Computed values

r2SCAN run on TiCrAlC (P-6m2), neutral V_C, simulation box of 32 atoms finished: DOS near EF (about ±0.4 eV) = 0.528 states/eV per atom, electron spin polarization in an energy window around EF = 13.11 %, cell spin magnetic moment = 13.45 μB
HSE06 run on BaYIn2 (P4/mmm), Ca_Ba, 1-in-8 replacement finished: DOS near EF (about ±0.4 eV) = 0.532 states/eV per atom
optB88-vdW run on AuInBi (P3m1) finished: DOS near EF (about ±0.4 eV) = 0.408 states/eV per atom
TASK run on VMoP2 (P-3m1) finished: DOS near EF (about ±0.4 eV) = 0.409 states/eV per atom
rVV10 run on Ti3MoS4Se2Te2 (Cm) finished: DOS near EF (about ±0.4 eV) = 0.592 states/eV per atom, electron spin polarization in an energy window around EF = -0.08 %, largest single-site spin moment (m_max) = 0.692 μB, ΔH_mix relative to Mo2S2SeTe (Pm) and Ti2S2SeTe (Pm) = 34.02 meV/atom
LDA run on AuAl (Pnma) finished: DOS near EF (about ±0.4 eV) = 0.240 states/eV per atom
PBEsol run on SnSi5C4Ge2 (Pmm2), neutral V_C (site 1 of 4), simulation box of 48 atoms finished: DOS near EF (about ±0.4 eV) = 0.113 states/eV per atom
PBEsol run on dihafnium sulfide (P6_3/mmc), Pd_Hf, 2.08% Pd doping finished: DOS near EF (about ±0.4 eV) = 0.462 states/eV per atom
HISS run on Mg4Pt5Al (P4/mmm), In substituting for Al, 1 in 4 finished: DOS near EF (about ±0.4 eV) = 0.193 states/eV per atom
PBEsol run on Y2Ni8InSnAl4 (C2/m) finished: DOS near EF (about ±0.4 eV) = 0.629 states/eV per atom, polycrystalline shear modulus in the Voigt-Reuss-Hill approximation = 45.08 GPa, Hill-averaged Young's modulus = 117.7 GPa, frequency of the highest optical mode at Γ in the computed cell = 361.6 cm-1, ΔH_mix relative to YNi4SnAl2 (R-3m) and YNi4InAl2 (R-3m) = 0.020 meV/atom, Poisson's ratio (Hill) = 0.305
WC run on LaAuAl5Ga (P4mm) finished: DOS near EF (about ±0.4 eV) = 0.294 states/eV per atom
vdW-DF3-opt1 run on InAlPSb (P3m1), neutral Al_i, simulation box of 36 atoms finished: DOS near EF (about ±0.4 eV) = 0.224 states/eV per atom
HSE06 run on LaIrZn (Pnma) finished: DOS near EF (about ±0.4 eV) = 0.410 states/eV per atom
MS1 run on Ti2Mo3Si4 (P2_1/c), Sb_Si (next to 4 Mo, 1 Si and 4 Ti), 1-in-16 replacement finished: DOS near EF (about ±0.4 eV) = 0.666 states/eV per atom
HSEsol run on CaNi2In2 (I4/mmm), neutral Ca_Ni, simulation box of 25 atoms finished: DOS near EF (about ±0.4 eV) = 0.460 states/eV per atom
HSE06 run on Ta3Nb3W2C4 (P3m1), Pb_Ta (site 2 of 3), 1-in-12 replacement finished: DOS near EF (about ±0.4 eV) = 0.280 states/eV per atom
rMS-RPBEl run on Ti6Pt7Al16 (Fm-3m) finished: DOS near EF (about ±0.4 eV) = 0.305 states/eV per atom
GFN1-xTB (tight binding) run on Nb2Mo2S7Se (P3m1), neutral V_S (site 6 of 7), simulation box of 36 atoms (remark: doubtful: it relaxed to a cell whose proportions differ from the given one's by over 8%) finished: DOS near EF (about ±0.4 eV) = 0.553 states/eV per atom
BEEF-vdW run on Pd4In3 (R-3), Pb_In, 1-in-12 replacement finished: DOS near EF (about ±0.4 eV) = 0.352 states/eV per atom
LAK run on SnSTe (I4_1md), neutral Te_Sn, simulation box of 24 atoms finished: DOS near EF (about ±0.4 eV) = 0.228 states/eV per atom
HSE06 run on Ta4AlSi (P4/mcc), Nb_Ta, 1-in-16 replacement finished: DOS near EF (about ±0.4 eV) = 0.446 states/eV per atom
r2SCAN run on Sc9ZrIn2 (P4/mmm) finished: DOS near EF (about ±0.4 eV) = 1.277 states/eV per atom
r2SCAN+D3(BJ) run on Ca2Pt3CuGa4 (P-4m2), neutral Ga vacancy (site 1 of 3), 30-atom cell finished: DOS near EF (about ±0.4 eV) = 0.442 states/eV per atom
r2SCAN+SOC run on ordered Sr0.75Ca0.25Ag (P4/mmm), neutral V_Sr (site 2 of 3), simulation box of 32 atoms finished: DOS near EF (about ±0.4 eV) = 0.639 states/eV per atom